Task: estimate the rev-vdW-DF2//r2SCAN+rVV10 result for the reaction AlCl3* → Al vacancy + AlCl3(g) at a top Al atom (originally bonded to 5 F) on AlF3 in the amorphous phase (1.39 nm² cell) (remark: not checked against measurements; a state may be metastable; one site of one small amorphous model).
Answer: desorption energy of the etch product 2.79 eV

Task: estimate the RPBE//rev-vdW-DF2 result for the SiBr3CH3 adsorbate on a Mo/Si-terminated (110) slab of tetragonal MoSi2 (remark: the same calculation in rev-vdW-DF2 missed its lab check).
Answer: adsorption energy (negative if bound) -0.73 eV and formation energy (against CH4(g), SiH4(g), HBr(g) and H2(g)) -2.59 eV

Q: What does rev-vdW-DF2 give for cyclo[CCHCHCHCH]* on Si-terminated PtSi(011) (lattice axes b < a < c)?
A: The net Bader charge on the adsorbate is -1.15 e, the work function change on adsorption (one adsorbate per 1.58 nm²) is -0.38 eV and the highest harmonic wavenumber of the adsorbate is 3131 cm-1.

Task: estimate the r2SCAN result for interstitial N in diamond cubic Si in Fd-3m (remark: the spin is unsure; a lower state may be missing).
Answer: unpaired electrons (charge +1) 0.0, unpaired electrons (charge 0) 1, unpaired electrons (charge -1) 0.0 and local moment on the N atom (charge 0, in its PAW sphere) 0.02 μB

Task: estimate the B2GP-PLYP-D3(BJ)//ωB97X-D3(BJ) result for the gas-phase dissociative electron attachment e⁻ + ZrCl3(dmp) → ZrCl3⁻ + dmp (dmp: 3-dimethylaminopropyl) (remark: not checked against measurements; a ground state's spin is unsure; spin-contaminated).
Answer: thermochemical threshold energy at 0 K 2.60 eV

Task: estimate the r2SCAN+rVV10 result for an isolated Ti atom on suspended defect-free single-layer 2H-MoS2, strained 4% biaxially in tension (at the transition state for passing through).
Answer: distance from the sheet's mid-plane 0.59 Å, Bader charge of Ti 1.46 e, Hirshfeld moment of Ti 0.10 μB, net spin moment 2 μB, shortest Ti-S distance 2.29 Å and shortest Ti-Mo distance 2.42 Å

Task: estimate the r2SCAN result for an In atom (bonded to 5 O; 3.65 Å from the defect) at an O vacancy (charge +2; the missing O was bonded to 2 In and 2 Zn; nearest metals Zn at 2.3 Å, In at 2.5 Å, Zn at 3.1 Å, Ga at 3.3 Å and In at 3.3 Å) in low-density a-InGaZnO4 (ρ = 5.24 g/cm³) (remark: such values missed their lab check, which had only other elements; a learned potential made the glass).
Answer: quadrupole coupling C_Q of ¹¹⁵In -131 MHz and field-gradient asymmetry η 0.60

Task: estimate the r2SCAN+rVV10 result for the reaction GeH3* → GeH2* + H* (decomposition of an adsorbed fragment; the group's H moves to a surface Si atom that is three or more bonds from its site, and its Ge atom bonds to a surface Si atom that is two bonds from its site) at the two atoms of one dimer (Si-GeH3 and Si-H) on otherwise clean Si(001)-2×1, with one P atom just under the site (2.36 nm² cell) (remark: a bare dimer is flat rather than buckled in some state).
Answer: zero-point correction to the reaction energy 0.02 eV